Within PET-OMat-S (machine-learned potential), rutile GeO2 (-0.75% uniaxial strain along [110]) is found to have an energy difference ΔE with respect to the unstrained lattice of 0.659 meV per atom and a uniaxial stress (+ tensile, − compressive) of -2.865 GPa.

Within PBE, RuCo3Si4 [R3] (+3% biaxial strain in the (0001) plane) (remark: doubtful) is found to have an energy difference ΔE with respect to the unstrained lattice of 22.18 meV per atom.

Within PBE+D3(BJ), zincblende InSb [#216] (+2% uniaxial strain along [001]) is found to have an energy difference ΔE with respect to the unstrained lattice of 1.518 meV per atom and a uniaxial stress (+ tensile, − compressive) of 0.731 GPa.

Within MACE-MPA-0 (machine-learned potential), SiGe [#51] (+3% biaxial strain in the (010) plane) is found to have an energy difference ΔE with respect to the unstrained lattice of 19.07 meV per atom and a mean in-plane normal stress in the tension-positive convention of 4.475 GPa.